DFT results

[rev-vdW-DF2] single Nb dopant replacing a host atom 1.4 Å under the Mo(100) surface: height h of Nb above the top atoms of the bare surface = -1.41 angstrom, Nb offset from the lattice site = 0.03 angstrom, minimum Nb–Mo interatomic distance = 2.55 angstrom, net charge on niobium (Bader partitioning) = 0.55 e, maximal displacement magnitude among host atoms = 0.09 angstrom
[GGA-PBEsol] diffusion of the pair of substitutional Cl and a vacancy on Ni sites along the Σ7 (321)[-111] symmetric tilt grain boundary in CsCl-type NiAl (remark: not checked against measurements; a path might leave an antisite behind): migration energy along [-111] = 1.92 eV, migration energy along [1-45] = 2.14 eV, minimum migration barrier over directions, relative to the bulk value = -0.87 eV, migration barrier in the easiest direction minus the bulk's, plus the segregation energy = -2.49 eV
[PBEsol on HSE06 geometries] o-HfO2 (Pca2_1), La_Hf–Si_Hf, charge 0, spin 1/2, about C1 symmetry, nucleus: La with 8 O at 2.32 to 2.90 Å, part of the defect, 4.54 Å from the atom with the most spin (remark: a lower, rearranged state exists; the electron may be partly the host's own): Voronoi spin population of the atom = 0.009 electrons
[GGA-PBEsol] orthorhombic Pt3Ge2 (Cmcm) (remark: not checked against measurements; the lattice has imaginary phonons at 295 K in one or more functionals): combined area of the spin-up and spin-down Fermi surfaces = 23.6 Å⁻², ⟨v_F⟩ = 7.09 ×10⁵ m/s, Fermi-level DOS per atom = 0.369 states/(eV atom)